First-principles data

DFT-r2SCAN predicts that an O atom (neighbours Ga at 1.88 Å (which has 4 O), In at 2.19 Å (7 O), In at 2.19 Å (6 O); 3.26 Å from the defect) at an O vacancy holding one H (charge +1; as H on metal; the missing O was bonded to 2 Ga and 1 Zn; nearest metals Ga at 1.7 Å, Zn at 1.8 Å, Ga at 2.1 Å, Zn at 3.6 Å and In at 3.6 Å) in amorphous InGaZnO4 cooled from the melt at 3 K/ps (remark: such values missed their lab check; a learned potential made the glass; includes a lasting rearrangement of the glass) has a ¹⁷O quadrupole coupling constant (C_Q) of 1.90 MHz and a ηQ of 0.54.
HSE06 on r²SCAN geometries predicts that an O atom (bonded to 4 In; 3.17 Å from the defect) at an O vacancy (charge +2; the missing O was bonded to 2 In, 1 Ga and 1 Zn; nearest metals Zn at 2.1 Å, In at 2.5 Å, In at 2.5 Å, Ga at 2.7 Å and In at 3.5 Å) in amorphous mixed oxide of indium, gallium and zinc in the atomic proportions 3:1:1 (remark: such values missed their lab check; a learned potential made the glass; includes a lasting rearrangement of the glass) has a ¹⁷O quadrupole coupling constant (C_Q) of -2.30 MHz.
HSE06 on r²SCAN geometries predicts that an O atom (bonded to 4 Ga; 3.38 Å from the defect) at interstitial H (charge -1; as H on metal; nearest metals Ga at 1.5 Å, Ga at 2.2 Å, Ga at 2.8 Å, Ga at 3.1 Å and Ga at 3.7 Å) in amorphous indium-gallium oxide (1:2 In:Ga) (remark: such values missed their lab check; a learned potential made the glass; usually not the lowest form at this charge; includes a lasting rearrangement of the glass) has a ¹⁷O quadrupole coupling constant (C_Q) of 3.09 MHz.
HSE06 on r²SCAN geometries gives an O atom (bonded to 2 In and 1 Ga; 2.42 Å from the defect) at an O vacancy holding one H (charge +1; as H on metal; the missing O was bonded to 1 In and 2 Ga; nearest metals Ga at 1.9 Å, In at 2.0 Å, Ga at 2.9 Å, In at 3.1 Å and Zn at 3.3 Å) in amorphous mixed oxide of indium, gallium and zinc in the atomic proportions 1:2:1 (remark: such values missed their lab check; a learned potential made the glass; includes a lasting rearrangement of the glass) a ¹⁷O quadrupole coupling constant (C_Q) of -4.22 MHz.
LAK on r²SCAN geometries gives an O atom (bonded to 1 Ga and 2 Zn; 3.06 Å from the defect) at an O vacancy holding two H (charge +2; as one H on metal and a hydroxyl; the missing O was bonded to 2 Ga and 2 Zn; nearest metals Ga at 1.8 Å, Zn at 2.6 Å, Zn at 2.9 Å, Ga at 3.0 Å and Zn at 3.1 Å) in amorphous gallium-zinc oxide (1:1 Ga:Zn) (remark: such values missed their lab check; a learned potential made the glass) a ¹⁷O quadrupole coupling constant (C_Q) of 3.98 MHz.
HSE06 on r²SCAN geometries gives an O atom (bonded to 3 In at 2.07 to 2.19 Å) in In2O3 in the amorphous phase (quenched sample no. 4, free of defects) (remark: such values missed their lab check; a learned potential made the glass) a ¹⁷O quadrupole coupling constant (C_Q) of 6.29 MHz.
DFT-r2SCAN gives an O atom (bonded to 2 In, 1 Ga and 1 Zn at 1.88 to 2.21 Å) in amorphous mixed oxide of indium, gallium and zinc in the atomic proportions 2:1:1 (quenched sample no. 4, free of defects) (remark: such values missed their lab check; a learned potential made the glass) a ¹⁷O quadrupole coupling constant (C_Q) of 3.13 MHz and a ηQ of 0.33.
HSE06 on r²SCAN geometries gives an O atom (bonded to 2 In, 1 Ga and 1 Zn at 1.93 to 2.26 Å) in amorphous mixed oxide of indium, gallium and zinc in the atomic proportions 4:2:3 (quenched sample no. 2, free of defects) (remark: such values missed their lab check; a learned potential made the glass) a ¹⁷O quadrupole coupling constant (C_Q) of 2.79 MHz.
DFT-r2SCAN predicts that an O atom (bonded to 1 Ga and 3 Zn at 1.91 to 2.03 Å) in amorphous mixed oxide of indium, gallium and zinc in the atomic proportions 1:1:2 (quenched sample no. 1, free of defects) (remark: such values missed their lab check; a learned potential made the glass; the sign means little, as η is near 1) has a ¹⁷O quadrupole coupling constant (C_Q) of 3.71 MHz and a ηQ of 0.92.
DFT-r2SCAN predicts that an O atom (bonded to 3 In and 1 Ga at 1.87 to 2.61 Å) in amorphous mixed oxide of indium, gallium and zinc in the atomic proportions 5:1:6 (quenched sample no. 1, free of defects) (remark: such values missed their lab check; a learned potential made the glass) has a ¹⁷O quadrupole coupling constant (C_Q) of 3.40 MHz and a ηQ of 0.73.
DFT-r2SCAN gives an O atom (neighbours In at 2.08 Å (which has 4 O), In at 2.10 Å (6 O), In at 2.11 Å (5 O), In at 2.23 Å (6 O); 2.82 Å from the defect) at an O vacancy (charge +2; the missing O was bonded to 4 In; nearest metals In at 2.4 Å, In at 2.6 Å, In at 2.6 Å, In at 2.7 Å and Ga at 3.8 Å) in amorphous mixed oxide of indium, gallium and zinc in the atomic proportions 3:2:1 (remark: such values missed their lab check; a learned potential made the glass) a ¹⁷O quadrupole coupling constant (C_Q) of 2.04 MHz and a ηQ of 0.69.
LAK on r²SCAN geometries gives an O atom (bonded to 2 In, 1 Ga and 1 Zn; 3.87 Å from the defect) at interstitial H (charge +1; as a hydroxyl; nearest metals Zn at 2.3 Å, In at 2.6 Å, In at 2.7 Å, In at 2.7 Å and Zn at 3.0 Å) in amorphous mixed oxide of indium, gallium and zinc in the atomic proportions 5:1:3 (remark: such values missed their lab check; a learned potential made the glass) a ¹⁷O quadrupole coupling constant (C_Q) of 1.09 MHz.